TPSS predicts that Mg4GaSn5 (P4/mmm) has a density of states within about 0.2 eV of the Fermi level of 0.421 states/eV per atom.

DFT-PBEsol gives BaCu2P2 (I4/mmm) (+2.4% biaxial strain in the (100) plane) a density of states within about 0.2 eV of the Fermi level of 0.489 states/eV per atom, an energy relative to the unstrained cell of 9.576 meV/atom and a mean in-plane stress, positive in tension of 3.417 GPa.

r2SCAN+rVV10 gives Ba$_3$Cu (Cmmm, no. 65) (fixed Ba$_3$Ni cell) a density of states within about 0.2 eV of the Fermi level of 1.327 states/eV per atom and a mean Fermi velocity of 2.333 10⁵ m/s.

DFT-HSE06 gives GeNi$_2$ (P6$_3$/mmc, no. 194) (+1.6% uniaxial strain parallel to [11-20]) a density of states within about 0.2 eV of the Fermi level of 0.362 states/eV per atom.

MS0 predicts that NiRu$_4$ (I4/mmm, no. 139) has a density of states within about 0.2 eV of the Fermi level of 1.201 states/eV per atom.

DFT-r2SCAN predicts that S$_4$Sn$_2$Te$_2$Zr (P-3m1, no. 164) (-2.25% uniaxial strain parallel to [11-20]) has a density of states within about 0.2 eV of the Fermi level of 0.267 states/eV per atom.

DFT-PBEsol predicts that Br$_5$ClCrCs$_2$ (I4mm, no. 107) (biaxial ε$_∥$ = -1.2%, (001) plane) has a density of states within about 0.2 eV of the Fermi level of 0.956 states/eV per atom, a spin polarisation near the Fermi level of 78.59 %, a largest spin moment on one atom of 2.152 μB, an energy relative to the unstrained cell of 0.140 meV/atom and a mean in-plane stress, positive in tension of -0.170 GPa.

DFT-HSE06 predicts that Zr4TiMg5 (P4/mmm) (+2% biaxial strain in the (001) plane, other dimensions held) has a density of states within about 0.2 eV of the Fermi level of 0.399 states/eV per atom.

DFT-r2SCAN predicts that Mn$_4$Pt$_3$ (R3, no. 146) (at p = 15 GPa) (remark: not the ground state) has a density of states within about 0.2 eV of the Fermi level of 0.631 states/eV per atom, a spin polarisation near the Fermi level of -24.76 % and a largest spin moment on one atom of 3.912 μB.

DFT-PBEsol gives Ca$_2$GaLi$_4$Zn$_3$ (P-4m2, no. 115) (remark: doubtful) a density of states within about 0.2 eV of the Fermi level of 0.532 states/eV per atom.

optB86b-vdW gives HfSeSnTe$_3$ (Pm, no. 6) a density of states within about 0.2 eV of the Fermi level of 0.298 states/eV per atom.

DFT-r2SCAN predicts that Sc6PtAl2 (P-62m) has a density of states within about 0.2 eV of the Fermi level of 1.268 states/eV per atom.